Calculated properties

- the gas-phase dissociative electron attachment e⁻ + LuS → Lu + S⁻: B2GP-PLYP-D3(BJ)//ωB97X-D3(BJ) (remark: not checked against measurements; includes a large, rough spin-orbit shift; an atom's spin-orbit lowering may be too small) E_th (thermochemical, 0 K) 3.24 eV
- a-InGaZnO (In:Ga:Zn = 3:2:1), O atom (bonded to 2 In and 1 Ga; 3.32 Å from the defect) at an O vacancy (charge +2; the missing O was bonded to 3 In and 1 Ga; nearest metals In at 2.1 Å, In at 2.5 Å, In at 2.5 Å, Ga at 2.8 Å and Ga at 3.7 Å): HSE06 on r²SCAN geometries (remark: such values missed their lab check; a learned potential made the glass) ¹⁷O C_Q 5.70 MHz
- Ge (space group Fd-3m), interstitial Cr at the extrinsic stacking fault on (111), charge +1, relative to its lowest site in the bulk: HSE06 on r²SCAN geometries (VASP) (remark: not checked against measurements) site energy at 0.5 Å from the fault center with 4 Ge neighbors -0.033 eV, site energy at 3.3 Å from the fault center with 6 Ge neighbors -0.112 eV
- gaseous Bi(SH)2⁺, singlet, cation of: bis(sulfanyl)bismuth: ωB97X-D3(BJ) Bi Hirshfeld charge 0.77 e, Hirshfeld charge per sulfanyl ligand 0.11 e
- a-Ga-Zn-O (cation ratio Ga:Zn = 1:2), O atom (bonded to 2 Ga and 1 Zn; 3.54 Å from the defect) at an O vacancy (charge +2; the missing O was bonded to 1 Ga and 2 Zn; nearest metals Zn at 2.1 Å, Ga at 2.5 Å, Zn at 2.5 Å, Ga at 2.6 Å and Ga at 3.7 Å): LAK on r²SCAN geometries (remark: such values missed their lab check; a learned potential made the glass) ¹⁷O C_Q 4.54 MHz
- compacted SiO₂ glass, one NH3 molecule, at one cell's bottleneck, in a ring of 10 Si and 10 O atoms, centred 1.52 Å from the nearest atom of the undisturbed glass, closest contact H to O 1.79 Å: PBE0-D3(BJ) on r²SCAN+rVV10 geometries (remark: not checked against measurements; the glass is a bond-switching model; one of the path's saddles is unconfirmed, so the barrier may be too low; a lower path may be missing) activation energy of permeability (peak of the lowest-barrier path across the glass, gas-phase reference) 0.97 eV, diffusion energy barrier ΔE_diff (top of the easiest pathway through the glass, with the lowest-energy site as zero) 1.75 eV
- cubic Y₂O₃, aluminum substituting for yttrium, charge 0, on the Y site with 6 O at 2.25 to 2.33 Å, atom: O with 3 Y at 2.15 to 2.18 Å, 2.8 Å from the defect: r2SCAN net Bader charge on O in the ground state -1.44 e, change in O Bader charge relative to the perfect crystal 0.03 e
- the gas-phase dissociation Ti(MeCp)Cl3⁺ → Ti(MeCp)Cl2⁺ + Cl: ωB97M-V//ωB97X-D3(BJ) (remark: not checked against measurements) ΔE of dissociation at 0 K 2.19 eV
- the reaction MoO2Cl2(g) + 5 SiH3CH3(g) → MoSi2(s) + SiCl2(g) + 2 SiO(g) + 15/2 H2(g) + 5 CH3(g): r²SCAN+rVV10//rev-vdW-DF2 (remark: this method missed its lab check, putting depositions too far uphill) ΔE_elec of reaction 12.51 eV, thermodynamic driving force as ΔG of reaction at 200 °C, each gas at 1 bar 5.83 eV, thermodynamic driving force as ΔG of reaction at 300 °C, each gas at 1 bar 4.63 eV, thermodynamic driving force as ΔG of reaction at 400 °C, each gas at 1 bar 3.42 eV
- a-InGaZnO (In:Ga:Zn = 1:3:2), Zn atom (bonded to 4 O; 3.76 Å from the defect) at an O vacancy (charge 0; the missing O was bonded to 1 In and 2 Ga; nearest metals Ga at 1.5 Å, Ga at 1.6 Å, In at 2.7 Å, Zn at 3.3 Å and In at 3.5 Å): r2SCAN (remark: such values missed their lab check; a learned potential made the glass) nuclear quadrupole coupling constant C_Q of ⁶⁷Zn -29.0 MHz, quadrupolar asymmetry parameter η_Q 0.46
- low-density a-InGaZnO₄ model with ρ = 4.75 g·cm⁻³, O atom (bonded to 2 In and 1 Ga; to 3 In and 1 Ga without the defect; 2.60 Å from the defect) at an O vacancy (charge +2; the missing O was bonded to 1 In, 1 Ga and 1 Zn; nearest metals Ga at 2.1 Å, In at 2.5 Å, Zn at 2.5 Å, In at 3.3 Å and Ga at 3.4 Å): HSE06 on r²SCAN geometries (remark: such values missed their lab check; a learned potential made the glass) ¹⁷O C_Q 5.77 MHz
- sinoite (Si₂ON₂), potassium substituting for silicon: HSE06 (remark: the host's gap may be too narrow) double donor level (+1/+2) above E_v 0.93 eV, double donor level (+1/+2) below E_c 5.67 eV, transition level (-1/+1) above E_v 1.71 eV, transition level (-1/+1) below E_c 4.88 eV, double acceptor level (-2/-1) above E_v 2.67 eV, double acceptor level (-2/-1) below E_c 3.93 eV
- AlN (space group No. 186), ordered alloy with iron at a site fraction x = 1/8 on the aluminum sublattice, wurtzite structure, neutral Al7FeN8 cell of symmetry P3m1, in shear on (10-10) along [-12-10], other stresses relaxed: r2SCAN stored elastic energy under 1.4% shear deformation 0.8 meV/atom, stored elastic energy under 3.5% shear deformation 4.9 meV/atom, stored elastic energy under 7% shear deformation 19.5 meV/atom, stored elastic energy under 10.5% shear deformation 42.9 meV/atom, stored elastic energy under 14% shear deformation 73.9 meV/atom, stored elastic energy under 17.5% shear deformation 110.8 meV/atom
- layered perovskite Sr₂TiO₄ (Ruddlesden-Popper) with 1 La in place of Sr and 1 Sc in place of Ti for every 4 formula units, lowest arrangement found, stress-free, space group P1, the ideal Ruddlesden-Popper cell's axes a ≤ b, single domain at 0 K and fixed strain: PBEsol (remark: the same calculation in r2SCAN+rVV10 missed its lab check; the cell is polar, so this may be a frozen ferroelectric's response) dielectric constant along b between fields of ±1 MV/cm 73.1, field-induced polarization at 1 MV/cm along the b axis, for the stiffer field polarity 6.29 μC/cm2, stored energy density ∫E dP from 0 to 1 MV/cm along b, on the stiffer side of the P–E curve 2.78 J/cm³, change in polarization on applying 1 MV/cm along the softer of the ±b directions 6.48 μC/cm2, charged energy density for a b-axis field of 1 MV/cm with the dielectrically softer polarity 2.86 J/cm³
- monoclinic HfO₂ (space group No. 14), nickel substituting for hafnium, charge -2, spin 1, about C1 symmetry, nucleus: O with 3 Hf at 2.10 to 2.19 Å and 1 Ni at 2.20 Å, 2.2 Å from the atom with the most spin: DD-PBE0 on HSE06 geometries a_iso(¹⁷O) -15.5 MHz, oxygen-17 anisotropic hyperfine constant b, defined by A∥ = a + 2b -3.09 MHz, electric quadrupole interaction constant eQV_zz/h of O-17 -1.14 MHz, spin-up minus spin-down electron count in the atom's Voronoi cell 0.029 electrons
- gaseous Ca, name: calcium atom: ωB97M-V//ωB97X-D3(BJ) (remark: not checked against measurements) adiabatic ionization potential 6.14 eV
- HfSi (space group Pnma), 0.2 at.% excess Hf: PBEsol + dilute-defect thermodynamics (remark: the same calculation in r2SCAN missed its lab check on diffusion in compounds; a lower path may exist) E_a = E_f + E_m for diffusion along [010] mediated by Si antisite-vacancy pairs at 300 °C, effective value 14.08 eV, Q_eff for Hf interstitial-mediated diffusion, ∥ b, 300 °C (E_f + E_m) 7.33 eV
- InN (space group No. 186), Zr_In at the (0001) I1 stacking fault, charge +1: HSE06 on r²SCAN geometries (remark: not checked against measurements) dopant segregation energy at the site closest to the fault plane, taken from the side of the polar fault with the lower dopant energy, negative values meaning segregation is favored 0.042 eV, minimum segregation energy over sites near the planar fault, for the side of the polar fault on which the defect has the lower energy, negative if bound to the fault 0.001 eV
- α-Al2O3 (space group R-3c), Si on Al's site next to a vacancy of O, charge -2, spin 1/2, about C1 symmetry: r²SCAN on HSE06 geometries total spin population on the Al atoms 0.10 electrons, total spin population on the O atoms 0.30 electrons, total spin population on the Si atoms 0.60 electrons
- a-In-Ga-O (cation ratio In:Ga = 1:1), In atom (neighbours O at 2.08, 2.16, 2.21, 2.21, 2.26 and 2.32 Å; nearest metal Ga at 3.14 Å; 4.16 Å from the defect) at an O vacancy (charge +1; the missing O was bonded to 2 In and 1 Ga; nearest metals In at 2.1 Å, In at 2.3 Å, Ga at 3.3 Å, In at 3.4 Å and In at 3.6 Å): LAK on r²SCAN geometries (remark: a learned potential made the glass; it may ionize in a larger cell; this form is never the stable one in HSE06) s-orbital spin population in the atom's PAW sphere 0.005 electrons, p component of the local spin magnetization in the PAW sphere 0.001 electrons, d-orbital spin population in the atom's PAW sphere 0.000 electrons
- the gas-phase dissociation ZrH3Cl → ZrH2Cl + H: B2GP-PLYP-D3(BJ)//ωB97X-D3(BJ) (remark: not checked against measurements; a structure keeps a stray imaginary mode) BDE(0 K) 2.97 eV
- germanium-alloyed rutile TiO₂ containing 4 Ge in place of Ti per 8 formula units, one quasi-random cell, stress-free, space group Cm, the ideal rutile cell's axes a ≤ b: r²SCAN+rVV10 (remark: not checked against measurements; undoped rutile TiO2 comes out much too soft; includes local shifts around the defects) average a-axis polar displacement of titanium atoms 0.019 Å, avg. Ti polar shift ∥ b 0.019 Å, mean Ti polar displacement along the c axis 0.002 Å
- bare Ru(0001) vs. a-SiO₂ (4.1 OH/nm²), initial uptake of bis(2,4-dimethylpentadienyl)ruthenium after the inhibitor (dimethylamino)trimethylsilane (100 Pa; a layer with a one-molecule gap in each cell wherever it stays), precursor at 10 Pa: transition-state theory on rev-vdW-DF2//r²SCAN+rVV10 (no better than guessing on published processes) (remark: this method missed its lab check on sticking probabilities; first steps on ideal surfaces, not a film's selectivity; one patch of a glass that a learned potential made; the slab has a lower form; this approach missed its lab check on selectivity; uptake on Ru(0001) may be too high; uptake on SiO2 may be too high) log10 of the uptake rate ratio of Ru(0001) to SiO₂ at 150 °C 15.0, log10 of the uptake rate ratio of Ru(0001) to SiO₂ at 250 °C 13.1
- gaseous Al(iPr)2, name: diisopropylaluminium: ωB97M-V without VV10//ωB97X-D3(BJ) (remark: not checked against measurements) isotropic static electronic polarizability 18.0 Å³
- beta-Ga₂O₃, carbon–carbon complex (C_O–C_O), charge -1, spin 1/2, on the O site with 3 Ga at a mean 1.87 Å and the O site with 3 Ga at a mean 1.87 Å, about C2h symmetry, nucleus: O with 3 Ga at 1.85 to 1.94 Å, 3.39 Å from the atom with the most spin, mean of 4 alike: r²SCAN on HSE06 geometries (remark: in a test radical the isotropic part was over 25% off the all-electron value) a_iso(¹⁷O) -2.74 MHz, oxygen-17 anisotropic hyperfine constant b, defined by A∥ = a + 2b -1.58 MHz
- otherwise H-covered Si(001)-2×1, reaction PH2* + H* → PH* + H2(g) (elimination from an adsorbed fragment; the group's H leaves with the other site's H, and its P atom bonds to that site) at neighbouring atoms of two dimers in one row (Si-PH2 and Si-H), 2.36 nm² cell: rev-vdW-DF2//r²SCAN+rVV10 (remark: not checked against measurements) E_act 2.30 eV, energy barrier of the reverse surface reaction, from adsorbed products 0.94 eV
- clean W(110), reaction [C2H3O2]* + HfCl4 → Cl* + [C2H3O2]HfCl3* at a full inhibitor layer of acetic acid (bound by AcOH → C2H3O2* + ½ H2; 7.4 per nm²), less one molecule per cell,, 1.48 nm² cell, gas at 10 Pa: transition-state theory on r²SCAN+rVV10 (remark: not checked against measurements; the product can fall back, so it assumes a further step that takes 1 s; with estimated vibrations) log10 of net reaction events per site per second at 150 °C, disregarding competing reactions -19.0, log10 of net reaction events per site per second at 250 °C, disregarding competing reactions -18.1, log10 of net reaction events per site per second at 350 °C, disregarding competing reactions -17.4
- gas-phase ion-pair formation e⁻ + W(tBu)F5 → WF5⁻ + tBu⁺ + e⁻: PBE0-D3(BJ)//ωB97X-D3(BJ) (remark: not checked against measurements) E_th (thermochemical, 0 K) 6.15 eV
- Zr₅Sb₃As (space group No. 193), r2SCAN structure: HSE06 + Boltzmann transport with a constant mean free path (remark: the same calculation in r2SCAN missed its lab check) apparent carrier conc. n_Hall at 295 K (from magnitude of avg. R_H) 2.96 ×10²² cm⁻³, Hall mobility at 295 K divided by the mean free path in nm 1.17 cm2/V·s
- interstitial molecular O₂ in amorphous gallium zinc oxide (Ga:Zn = 1:1), at a site beside a void where it rests at charge 0 as a triplet O2 molecule, with O bonded to no metal, and O bonded to Zn at 2.39 Å: HSE06 (remark: a learned potential made the glass; not checked against measurements, and a related check on crystals missed; one site in one model) effective electron correlation energy (U) 0.68 eV
- a-InGaZnO (In:Ga:Zn = 1:3:6), O atom (bonded to 1 Ga and 3 Zn; 2.75 Å from the defect) at interstitial H (charge -1; as a hydroxyl; nearest metals Ga at 2.4 Å, Zn at 2.5 Å, Zn at 2.6 Å, Zn at 2.7 Å and Ga at 2.9 Å): HSE06 on r²SCAN geometries (remark: such values missed their lab check; a learned potential made the glass; metals trap two of the electrons, and in HSE06 such forms are almost never as stable as charge +1; includes a lasting rearrangement of the glass) ¹⁷O C_Q -3.37 MHz
- gas-phase ion-pair formation e⁻ + AuCl(CNMe) → AuCl⁻ + CNMe⁺ + e⁻, CNMe: methyl isocyanide: CCSD(T)//ωB97X-D3(BJ) (remark: not checked against measurements) E_th (thermochemical, 0 K) 11.93 eV